DFT results

Task: estimate the r²SCAN+U+rVV10 result for Tl3WI2Br6 in P-1.
Answer: electron density-of-states effective mass 1.2 m0, N_C (300 K) 3.1e+19 cm^-3, separation between the lowest conduction band and the next one of the same spin 0.70 eV, effective mass (holes) 3.4 m0, hole DOS effective mass 4.2 m0 and effective DOS N_v (T = 300 K) 2.2e+20 cm^-3

Task: estimate the r²SCAN result for BaLu2O4 in Fd-3m.
Answer: electron density-of-states effective mass 0.41 m0, N_C (300 K) 6.7e+18 cm^-3, energy difference between the first and second conduction bands 0.94 eV, effective mass (holes) 1.6 m0, hole DOS effective mass 5.7 m0 and effective DOS N_v (T = 300 K) 3.4e+20 cm^-3

Q: What does r²SCAN give for Sr3Fe2N4 in Pnna?
A: The electron density-of-states effective mass is 12 m0, the N_C (300 K) is 1e+21 cm^-3, the separation between the lowest conduction band and the next one of the same spin is 0.00 eV, the effective mass (holes) is 2.4 m0, the hole DOS effective mass is 3.3 m0 and the effective DOS N_v (T = 300 K) is 1.5e+20 cm^-3.

Q: What does r²SCAN+rVV10 give for Li2SrUTe4 in P2/m?
A: The electron density-of-states effective mass is 3.4 m0, the N_C (300 K) is 1.6e+20 cm^-3, the separation between the lowest conduction band and the next one of the same spin is 0.30 eV, the effective mass (holes) is 1.9 m0, the hole DOS effective mass is 3.4 m0 and the effective DOS N_v (T = 300 K) is 1.6e+20 cm^-3.

Task: estimate the r²SCAN+rVV10 result for CsHgGeSe3 in C2/m.
Answer: electron density-of-states effective mass 0.90 m0, N_C (300 K) 2.1e+19 cm^-3, energy difference between the first and second conduction bands 0.53 eV, effective mass (holes) 1.7 m0, hole DOS effective mass 2.0 m0 and effective DOS N_v (T = 300 K) 7.1e+19 cm^-3

Task: estimate the r²SCAN+U result for BaMnO3 in P-6m2.
Answer: electron density-of-states effective mass 9.7 m0, N_C (300 K) 7.5e+20 cm^-3, separation between the lowest conduction band and the next one of the same spin 0.00 eV, effective mass (holes) 4.4 m0, hole DOS effective mass 3.3 m0 and effective DOS N_v (T = 300 K) 1.5e+20 cm^-3

Task: estimate the r²SCAN+rVV10 result for ordered RbYbSb0.5P0.5 in P4mm.
Answer: electron density-of-states effective mass 0.95 m0, N_C (300 K) 2.3e+19 cm^-3, energy difference between the first and second conduction bands 0.23 eV and VB1–VB2 splitting 0.00 eV

Task: estimate the r²SCAN result for K2ZnO2 in Ibam.
Answer: electron density-of-states effective mass 0.39 m0, N_C (300 K) 6.1e+18 cm^-3, energy difference between the first and second conduction bands 3.25 eV, effective mass (holes) 5.3 m0, hole DOS effective mass 7.7 m0 and effective DOS N_v (T = 300 K) 5.3e+20 cm^-3

Task: estimate the r²SCAN result for KThO(AsO4) in C2/c.
Answer: electron density-of-states effective mass 0.54 m0, N_C (300 K) 9.9e+18 cm^-3, energy difference between the first and second conduction bands 1.66 eV, effective mass (holes) 1.2 m0, hole DOS effective mass 8.8 m0 and effective DOS N_v (T = 300 K) 6.5e+20 cm^-3

Q: What does r²SCAN+rVV10 give for SrSmCuTe3 in Cmcm?
A: The electron density-of-states effective mass is 0.66 m0, the N_C (300 K) is 1.4e+19 cm^-3, the energy difference between the first and second conduction bands is 0.26 eV, the effective mass (holes) is 0.56 m0, the hole DOS effective mass is 0.77 m0 and the effective DOS N_v (T = 300 K) is 1.7e+19 cm^-3.

Task: estimate the r²SCAN+rVV10 result for TlUCl6 in C2/m.
Answer: electron density-of-states effective mass 13 m0, N_C (300 K) 1.2e+21 cm^-3, separation between the lowest conduction band and the next one of the same spin 0.00 eV, hole DOS effective mass 27 m0, effective DOS N_v (T = 300 K) 3.6e+21 cm^-3 and energy offset ΔE to the next same-spin valence band 0.71 eV

Task: estimate the r²SCAN result for Na2Ti2As2O in I4/mmm.
Answer: electron density-of-states effective mass 1.7 m0, N_C (300 K) 5.6e+19 cm^-3, separation between the lowest conduction band and the next one of the same spin 0.24 eV, effective mass (holes) 1.3 m0, hole DOS effective mass 4.8 m0 and effective DOS N_v (T = 300 K) 2.6e+20 cm^-3